DFT results

Al(C2H5)2Cp adsorbed on Al/Co-terminated CoAl(110) by rev-vdW-DF2 → shortest interfacial Al–Co bond, adsorbate Al to surface Co 2.42 Å, shortest Al_ads–Al_surf distance 2.57 Å, shortest interfacial C–Co bond, adsorbate C to surface Co 2.06 Å, shortest interfacial C–Al bond, adsorbate C to surface Al 2.24 Å, maximum Al-C bond length within the adsorbate 2.26 Å, maximum C-C bond length within the adsorbate 1.54 Å